First-principles data

[HSE06] AgCu6(11-20) surface [R-3], 3.4 Å thick film: calculated bandgap energy = 0.00 eV
[HSE06] AgAsO3 [R-3]: calculated bandgap energy = 2.04 eV
[HISS] tetragonal lead titanate: calculated largest eigenvalue gap in the neighborhood of the Fermi level = 3.638 eV, calculated occupied-unoccupied gap = 3.638 eV
[PBEsol] Sr2GeO4 (strontium orthogermanate) [P2_1/c], Pd on the Ge site (PdGe), 1/4 substitution: substitution energy = 6.45 eV
[TASK] Cu2O (cuprous oxide) [Pn-3m], Cr on the Cu site (CrCu), 1/16 substitution: total spin moment ms of the cell = 5 μB, maximum site-projected spin moment = 4.147 μB
[r²SCAN] Ag5In [R32], Mg on the In site (MgIn), 1/4 substitution: unit cell dimension a = 5.063 Å, c-axis length = 14.44 Å, mean dopant–neighbour distance over the 12 closest atoms = 2.909 Å, change in average atomic volume = -0.755 %
[r²SCAN] Mg2VO3 [C2/m], neutral Mg-on-V antisite, 48-atom cell (remark: doubtful: the run may have ended in a false, metastable or unconverged electronic or spin state): calculated largest eigenvalue gap in the neighborhood of the Fermi level = 0.961 eV, calculated occupied-unoccupied gap = 0.961 eV
[SevenNet-l3i5 (machine-learned potential)] Ag3Sn4 [C2/m]: bulk elastic modulus = 55 GPa
[rVV10] Ga8TeSe3S4 [P1], Br on the Se site (BrSe) (site 2 of 3), 1/6 substitution: calculated largest eigenvalue gap in the neighborhood of the Fermi level = 0.478 eV, calculated occupied-unoccupied gap = 0.000 eV
[r²SCAN] Mg2ScCu [C2/m]: unit cell dimension a = 6.340 Å, b = 6.340 Å, c-axis length = 8.393 Å
[HSE06] MgHg2Zn2Se5 [I-4m2]: calculated bandgap energy = 1.33 eV
[PET-OMat-S+D3(BJ) (machine-learned potential)] HfZr2SnSe8 [P-3m1], neutral antisite Sn on the Hf sublattice (SnHf), 48-atom cell, μi = μi(pure element): formation enthalpy = 3.33 eV